Calculated properties

LAK on r²SCAN+rVV10 geometries run on γ-InSe (R3m) doped with Br on 2% of the Se sites (3.4×10²⁰ cm⁻³), bulk layered crystal, neutral periodic doping, site neighboring 3 In on the upper (+z) half of its layer, lattice not relaxed after doping (undoped r2SCAN+rVV10), site symmetry 3m, without SOC (remark: the same calculation in HSE06 missed its lab check; another form is close in energy, and other methods may prefer it; the sampled k-points may miss some valleys) finished: m*_e,opt = 0.332 mₑ, unscreened Drude plasma energy = 1.19 eV
r²SCAN + T-matrix and Boltzmann transport run on ZB GaAs, Ir_{Ga}, electrically neutral (remark: this method missed its lab check; rough, as its electronic state depends on the k-points; rough, as its distortion may be an artifact of one k-point) finished: n_defect for a 10% reduction in κ_L at 300 K = 1.6e+18 cm^-3, n_defect for a 50% reduction in κ_L at 300 K = 4e+19 cm^-3
G0W0@ωB97X-D3(BJ)//ωB97X-D3(BJ) run on gaseous AsH2(NiPr2), name: (diisopropylamino)arsine finished: E_B of occupied level 13 (numbered from the HOMO, degenerate levels grouped) = 16.5 eV, E_B of occupied level 14 (numbered from the HOMO, degenerate levels grouped) = 17.8 eV, E_B of occupied level 15 (numbered from the HOMO, degenerate levels grouped) = 19.7 eV
PBEsol run on amorphous HfO2 with a surface OH density of 6.7 nm⁻², band of the O-H stretch of hydrogen-bonded OH bonded to Hf (one mode per cell) at the reacting site before the step O-H* + MoO2Cl2 → O-MoO2Cl* + HCl, supercell cross-section 1.2 nm² (remark: not checked against measurements; one small patch, and a learned potential made the glass) finished: surface-normal component of the infrared intensity per cell = 39 km/mol